Simulation summary

## AgNiZn$_6$ (P4/mmm)
r2SCAN meta-GGA results
single-crystal elastic constant C11: 137 GPa
single-crystal elastic constant C12: 109 GPa
single-crystal elastic constant C13: 103 GPa
single-crystal elastic constant C33: 139 GPa
single-crystal elastic constant C44: 62.9 GPa
single-crystal elastic constant C66: 70.0 GPa

## SrNi2Fe(PO4)3 (Imma)
r2SCAN+U results
single-crystal elastic constant C11: 232 GPa
single-crystal elastic constant C12: 77.1 GPa
single-crystal elastic constant C13: 72.0 GPa
single-crystal elastic constant C22: 223 GPa
single-crystal elastic constant C23: 61.4 GPa
single-crystal elastic constant C33: 214 GPa

## C$_{11}$H$_9$FN$_2$O$_2$ (P$\bar{1}$)
r2SCAN+rVV10 results
single-crystal elastic constant C24: -3.9 GPa
single-crystal elastic constant C25: -0.4 GPa
single-crystal elastic constant C26: -1.9 GPa
single-crystal elastic constant C34: 2.3 GPa
single-crystal elastic constant C35: 1.0 GPa
single-crystal elastic constant C36: -1.4 GPa

## Bi$_2$Ge$_2$S$_5$ (P$\bar{3}$m1)
r2SCAN+rVV10 results
single-crystal elastic constant C11: 107 GPa
single-crystal elastic constant C12: 26.7 GPa
single-crystal elastic constant C13: 22.6 GPa
single-crystal elastic constant C33: 49.6 GPa
single-crystal elastic constant C44: 22.3 GPa
single-crystal elastic constant C14: -9.6 GPa

## Ag3(PF6)Cl2 (C2/m)
r2SCAN meta-GGA results
single-crystal elastic constant C44: 9.6 GPa
single-crystal elastic constant C55: 5.1 GPa
single-crystal elastic constant C66: 8.5 GPa
single-crystal elastic constant C15: 4.3 GPa
single-crystal elastic constant C25: 1.9 GPa
single-crystal elastic constant C35: 5.2 GPa

## Sn3As2Te6 (R-3m)
r2SCAN+rVV10 results
single-crystal elastic constant C11: 86.5 GPa
single-crystal elastic constant C12: 24.7 GPa
single-crystal elastic constant C13: 28.6 GPa
single-crystal elastic constant C33: 47.3 GPa
single-crystal elastic constant C44: 40.6 GPa
single-crystal elastic constant C14: -18.1 GPa

## CuAu2F8 (P21/c)
r2SCAN meta-GGA results
single-crystal elastic constant C44: 14.1 GPa
single-crystal elastic constant C55: 6.0 GPa
single-crystal elastic constant C66: 17.7 GPa
single-crystal elastic constant C15: 4.4 GPa
single-crystal elastic constant C25: 2.8 GPa
single-crystal elastic constant C35: 3.3 GPa

## Ti2MnFeIr2Al2 (P-4m2)
r2SCAN meta-GGA results
single-crystal elastic constant C11: 299 GPa
single-crystal elastic constant C12: 44.3 GPa
single-crystal elastic constant C13: 144 GPa
single-crystal elastic constant C33: 206 GPa
single-crystal elastic constant C44: 132 GPa
single-crystal elastic constant C66: 41.8 GPa

## FeGa2VO6 (C2/c)
r2SCAN+U results
single-crystal elastic constant C46: 7.9 GPa

## FeGa$_2$S$_3$Se (P1)
r2SCAN meta-GGA results
single-crystal elastic constant C11: 64.4 GPa
single-crystal elastic constant C12: 33.3 GPa
single-crystal elastic constant C13: 38.4 GPa
single-crystal elastic constant C22: 69.6 GPa
single-crystal elastic constant C23: 36.5 GPa
single-crystal elastic constant C33: 68.3 GPa

## TiW (P2$_1$/m)
r2SCAN meta-GGA results
single-crystal elastic constant C46: -1.2 GPa

## Cl$_4$LuNa (Pbcn)
r2SCAN+rVV10 results
single-crystal elastic constant C11: 28.1 GPa
single-crystal elastic constant C12: 14.5 GPa
single-crystal elastic constant C13: 16.8 GPa
single-crystal elastic constant C22: 37.5 GPa
single-crystal elastic constant C23: 17.7 GPa
single-crystal elastic constant C33: 46.4 GPa

## ordered Ga$_{0.75}$Al$_{0.25}$N (Pm)
r2SCAN meta-GGA results
single-crystal elastic constant C44: 119 GPa
single-crystal elastic constant C55: 102 GPa
single-crystal elastic constant C66: 102 GPa
single-crystal elastic constant C15: 0.0 GPa
single-crystal elastic constant C25: 0.8 GPa
single-crystal elastic constant C35: -1.3 GPa

## AlNiTb (P$\bar{6}$2m)
r2SCAN meta-GGA results
single-crystal elastic constant C11: 138 GPa
single-crystal elastic constant C12: 62.5 GPa
single-crystal elastic constant C13: 87.1 GPa
single-crystal elastic constant C33: 137 GPa
single-crystal elastic constant C44: 57.3 GPa

## InNi$_2$Si$_4$Y$_4$ (C2/m)
r2SCAN meta-GGA results
single-crystal elastic constant C11: 185 GPa
single-crystal elastic constant C12: 72.2 GPa
single-crystal elastic constant C13: 36.6 GPa
single-crystal elastic constant C22: 189 GPa
single-crystal elastic constant C23: 61.8 GPa
single-crystal elastic constant C33: 195 GPa

## ordered PtTe$_{1.5}$Se$_{0.5}$ (C2/m)
r2SCAN+rVV10 results
single-crystal elastic constant C11: 86.2 GPa
single-crystal elastic constant C12: 24.2 GPa
single-crystal elastic constant C13: 45.0 GPa
single-crystal elastic constant C22: 168 GPa
single-crystal elastic constant C23: 65.9 GPa
single-crystal elastic constant C33: 102 GPa